* wurtzite GaN with Y on 25% of the cation sites, stress-free, one quasi-random Ga36Y12N48 cell: DFT-LDA (remark: not checked against measurements) lattice constant a 3.312 Å, c-axis length 5.221 Å
* vitreous TiO₂, reaction Ti-O + NH3 → Ti-NH2 + H-O of one molecule with one Ti-O bond, a single 1.79 Å bond, picked for its low product energy, between the attacked Ti (bound to 5 O) and the leaving O (bound to 2 Ti, bond angle 138°): rev-vdW-DF2 on r2SCAN+rVV10 geometries (remark: the same calculation in r2SCAN+rVV10 missed its lab check on reaction energies; a learned potential made the glass; other bonds change too; the search is unsure in glasses with a metal; the attacked bond doesn't fully break) product-state energy with the free molecule plus empty glass as the zero of energy (negative = more stable) -0.15 eV
* C₂H₅(ads) → CH₃CH(ads) + H(ads) on the Mo(110) surface: optB88-vdW//rev-vdW-DF2 (remark: not checked against measurements) ΔE_rxn (species adsorbed separately) -0.32 eV
* Al3Sc (Pm-3m), La migration by the vacancy mechanism, on Al's site, paired with a vacancy of Al: PBEsol on r2SCAN geometries (remark: the same calculation in r2SCAN missed its lab check) activation energy of diffusion at a fixed vacancy concentration 0.80 eV
* β-Si₃N₄, In replacing Si (In(Si)), q = -3, In relaxed off-site to a vacancy–interstitial-like geometry, no electron–phonon scattering, defect density 1e20 cm⁻³: r2SCAN + T-matrix and Boltzmann transport (remark: this method missed its lab check on dopants that give free carriers; this method makes the pure crystal's conductivity far too high) average phonon-defect scattering rate at 2 THz due to the mass difference only 1.6 ns⁻¹, average phonon-defect scattering rate at 3 THz due to the mass difference only 15 ns⁻¹, average phonon-defect scattering rate at 4 THz due to the mass difference only 59 ns⁻¹, average phonon-defect scattering rate at 6 THz due to the mass difference only 190 ns⁻¹, average phonon-defect scattering rate at 8 THz due to the mass difference only 91 ns⁻¹, average phonon-defect scattering rate at 12 THz due to the mass difference only 65 ns⁻¹
* CH₃NCNCH₃* → CH₃NCNCH₂* + H* on the Si-terminated CoSi₂(111) surface: optB88-vdW//rev-vdW-DF2 (remark: the same calculation in rev-vdW-DF2 missed its lab check) barrier height from the adsorbed reactant to the transition state 1.66 eV, E_TS − E(gas-phase reactant) -0.74 eV
* germanium-doped β-Ga₂O₃ (C2/m) at a doping level of 6.3×10²⁰ cm⁻³ (1.67% of the gallium sites), neutral dopants periodically arranged on C_s sites with 4-fold oxygen coordination, undoped lattice constants from r2SCAN, SOC omitted: LAK on r2SCAN geometries (remark: not checked against measurements; another form is close in energy, and other methods may prefer it) Fermi-surface band velocity as a fraction of the undoped band's, corrected for folding by the dopant superlattice 1, band-unfolding weight on the Fermi surface 98 %, site-projected band weight on Ge (Fermi surface) 2.1 %, pre-doping band weight on the replaced atom at E_F 0.8 %
* Ti(NH)Br₂* → TiBr₂* + NH* on N/Ti-terminated TiN(100): r2SCAN+rVV10//rev-vdW-DF2 (remark: the same calculation in rev-vdW-DF2 missed its lab check; the saddle has no imaginary mode on a rigid slab; the barrier may be too low, as DFT didn't follow the whole path) barrier height from the adsorbed reactant to the transition state 2.64 eV
* clean GaAs(110) with adsorbed NH₂, coverage 0.74 × 10¹⁴ cm⁻², molecular state: RPBE-D3//r2SCAN+rVV10 (remark: the same calculation in r2SCAN+rVV10 missed its lab check) adsorption energy (negative if bound) -1.72 eV
* sapphire (Al₂O₃), Ga replacing Al (Ga(Al)), total magnetic moment 1 μB for q = +1 and 0 μB for q = 0: HISS (remark: such barriers missed their lab check, and real ones can be far lower) classical barrier for hole capture at charge state 0 (configuration-coordinate diagram) 0.15 eV
* vacant O site in low-density amorphous InGaZnO₄ (mass density 5.53 g/cm³), 168-atom cell, configuration 5, Fermi energy at the conduction band edge, ½O₂ reference: HSE (remark: a learned potential made the glass; not checked against measurements; corrected for the glass's own relaxation) formation energy of the most favorable site in the +2 charge state 2.59 eV
* 2H-AlN, W interstitial defect (Wᵢ): HSE (remark: a lower state may be missing; this method missed its lab check on levels) luminescence band width at 300 K for capture of a hole by the defect with charge +1 0.57 eV
* the reaction SiF* + H* → HF* + Si* on Ir(111): r2SCAN+rVV10//rev-vdW-DF2 (remark: the same calculation in rev-vdW-DF2 missed its lab check) transition-state energy relative to the separately adsorbed reactants 2.57 eV
* In-Ga-Zn oxide (amorphous, 1:3:2 metal atomic ratio), O atom (bonded to 1 In, 1 Ga and 2 Zn at 1.88 to 2.21 Å), melt-quench model no. 7, without defects: r2SCAN with semicore states (remark: such values missed their lab check; a learned potential made the glass) oxygen-17 quadrupolar coupling C_Q -2.26 MHz
* appearance of H⁺ from gaseous CoH₂F under electron impact (co-products: CoHF + 2 e⁻): ωB97M-V//ωB97X-D3(BJ) (remark: not checked against measurements; unsure, as CCSD(T) disagrees; a ground state's spin is unsure; a species has a lower, rearranged form) minimum energy thermochemically required for the reaction at 0 K 14.15 eV
* first transition state in the aqueous cleavage of the Sb-O bond of Sb(OH)2-OSb(OH)2 (a cluster model of the native oxide of a III-V compound of Sb) by acid hydrolysis with H3O⁺, 3 further explicit waters, etchant at 1 mol/L, associative path; at this point: Sb-O forms: B3LYP-D4/C-PCM antimony–oxygen separation along the bond to the leaving group 2.007 Å, absolute value of the imaginary frequency 102 cm^-1, length of the partially formed Sb-O bond 3.267 Å, angle between the forming bond and the leaving-group bond 86 degrees